Simulation summary

Q: What does r2SCAN+D3(BJ) give for ScSeF (C2/m)?
A: The directional harmonic mean hole mass ⟨1/mh*⟩⁻¹ is 0.724 m0.

Task: estimate the r²SCAN result for SnAuSb (F-43m).
Answer: E_f 0.04 eV per atom

Q: What does SevenNet-l3i5 (machine-learned potential) give for AlB3Sb3As (Pm)?
A: The E_f is 0.31 eV per atom.

Task: estimate the r²SCAN result for TiW2 (Cmcm).
Answer: mass per unit volume 14.46 g/cc, avg. NN distance rNN 2.669 Å, lattice constant a 3.152 Å, lattice parameter b 13.33 Å, cell parameter along the c axis 4.542 Å and average distance from the Ti site to its 8 nearest neighbors 2.768 Å

Task: estimate the GGA-PBEsol result for SnCd3Se4 (I-42m) (uniaxial [100] strain of -1%).
Answer: lowest zone-center optical phonon frequency (negative if imaginary) 31.00 cm-1

Task: estimate the SevenNet-l3i5 (machine-learned potential) result for hafnon (HfSiO4) ((110) in-plane biaxial strain of +2%, no out-of-plane cell relaxation).
Answer: E_strained − E_unstrained 13.55 meV per atom and mean in-plane normal stress in the tension-positive convention 9.485 GPa

Task: estimate the r²SCAN result for Au2K2RbCsP2 (Pm).
Answer: V/N 30.8 Å3/atom

Q: What does r²SCAN give for CaF2-type Al2Pt (uniaxial [111] strain of +2.4%)?
A: The lowest zone-center optical phonon frequency (negative if imaginary) is 226.8 cm-1.

Q: What does GFN1-xTB (tight binding) give for Ga5P4As (R3m)?
A: The V/N is 22.8 Å3/atom.

Q: What does GGA-PBEsol give for Al4Mo2Sc (I4/mmm) (remark: without LO-TO splitting)?
A: The highest-frequency Γ mode without LO–TO splitting is 427 cm-1.

Q: What does RPA@r2SCAN give for RbHS (Cmcm) (under a pressure of 3 GPa, initially in the Ama2 phase)?
A: The H − H(Cmcm) is 0.020 meV per atom.

Q: What does HSE06+BSE give for BaGeF6 (R-3m)?
A: The Eb^exc of the direct-exciton ground state is 2.265 eV, the lowest dipole-allowed exciton energy is 7.078 eV and the RI at 589 nm (incl. excitons) is 1.562.

Task: estimate the WC result for AuAlS2 (P2/c).
Answer: V/N 18.6 Å3/atom

Q: What does PET-MAD-S 1.6+D3(BJ) (machine-learned potential) give for TlGaSSe (P63mc) (remark: without LO-TO splitting)?
A: The highest-frequency Γ mode without LO–TO splitting is 291 cm-1.

Q: What does GGA-PBEsol give for Pt2Nb5Ta3 (Amm2) (+1.2% shear deformation between [010] and [100])?
A: The lowest zone-center optical phonon frequency (negative if imaginary) is 47.38 cm-1.

Task: estimate the r2SCAN+rVV10 result for PbMn3 (Pm-3m) (remark: not the ground state).
Answer: V/N 17.8 Å3/atom